DFT results

isolated neutral Ba–Tl atom pair, most stable electronic state found, E = 0 for the dissociated atoms by scalar-relativistic ωB97M-V (remark: not checked against measurements) -> interatomic potential energy U(r) at r = 0.4 Å 9419.9 eV, interatomic potential energy U(r) at r = 0.45 Å 6622.0 eV, interatomic potential energy U(r) at r = 0.5 Å 4813.8 eV, interatomic potential energy U(r) at r = 0.6 Å 2679.8 eV, interatomic potential energy U(r) at r = 0.7 Å 1558.4 eV, interatomic potential energy U(r) at r = 0.8 Å 954.8 eV
an isolated pair of neutral P and Ir atoms, lowest electronic state found, relative to the separate atoms by scalar-relativistic ωB97M-V (remark: not checked against measurements) -> interatomic potential energy U(r) at r = 0.6 Å 895.7 eV, interatomic potential energy U(r) at r = 0.7 Å 528.8 eV, interatomic potential energy U(r) at r = 0.8 Å 322.4 eV
isolated neutral Cs–Ir atom pair, most stable electronic state found, E = 0 for the dissociated atoms by scalar-relativistic LDA (remark: not checked against measurements) -> interatomic potential energy U(r) at r = 0.9 Å 525.9 eV, interatomic potential energy U(r) at r = 1 Å 329.1 eV, interatomic potential energy U(r) at r = 1.1 Å 206.3 eV
isolated neutral Sr–Lu atom pair, most stable electronic state found, E = 0 for the dissociated atoms by scalar-relativistic CCSD(T) (remark: not checked against measurements; less sure, as one determinant describes the pair poorly) -> interatomic potential energy U(r) at r = 0.5 Å 3171.5 eV, interatomic potential energy U(r) at r = 2.2 Å 3.629 eV, interatomic potential energy U(r) at r = 2.4 Å 2.093 eV, interatomic potential energy U(r) at r = 2.6 Å 1.151 eV, interatomic potential energy U(r) at r = 2.8 Å 0.583 eV, interatomic potential energy U(r) at r = 3 Å 0.289 eV
isolated neutral C–Al atom pair, most stable electronic state found, E = 0 for the dissociated atoms by scalar-relativistic Hartree-Fock (remark: not checked against measurements) -> interatomic potential energy U(r) at r = 0.7 Å 83.84 eV, interatomic potential energy U(r) at r = 0.8 Å 54.97 eV, interatomic potential energy U(r) at r = 0.9 Å 37.25 eV, interatomic potential energy U(r) at r = 1 Å 25.29 eV, interatomic potential energy U(r) at r = 1.1 Å 16.83 eV, interatomic potential energy U(r) at r = 1.2 Å 10.81 eV
isolated neutral Si–Mo atom pair, most stable electronic state found, E = 0 for the dissociated atoms by scalar-relativistic Hartree-Fock (remark: not checked against measurements) -> interatomic potential energy U(r) at r = 1.1 Å 71.78 eV, interatomic potential energy U(r) at r = 1.2 Å 46.86 eV, interatomic potential energy U(r) at r = 1.3 Å 30.34 eV, interatomic potential energy U(r) at r = 1.4 Å 19.83 eV, interatomic potential energy U(r) at r = 1.5 Å 13.06 eV, interatomic potential energy U(r) at r = 1.6 Å 8.606 eV
isolated neutral Sr–Hg atom pair, most stable electronic state found, E = 0 for the dissociated atoms by scalar-relativistic LDA (remark: not checked against measurements) -> interatomic potential energy U(r) at r = 0.35 Å 10286.3 eV, interatomic potential energy U(r) at r = 0.4 Å 7091.5 eV, interatomic potential energy U(r) at r = 0.45 Å 4981.3 eV, interatomic potential energy U(r) at r = 0.5 Å 3541.3 eV, interatomic potential energy U(r) at r = 0.6 Å 1920.5 eV, interatomic potential energy U(r) at r = 0.7 Å 1123.7 eV
an isolated pair of neutral H and Cs atoms, lowest electronic state found, relative to the separate atoms by scalar-relativistic r²SCAN (remark: not checked against measurements) -> interatomic potential energy U(r) at r = 0.05 Å 10209.8 eV, interatomic potential energy U(r) at r = 0.07 Å 6372.0 eV, interatomic potential energy U(r) at r = 0.1 Å 3699.5 eV, interatomic potential energy U(r) at r = 0.125 Å 2567.8 eV, interatomic potential energy U(r) at r = 0.15 Å 1885.9 eV, interatomic potential energy U(r) at r = 0.2 Å 1135.0 eV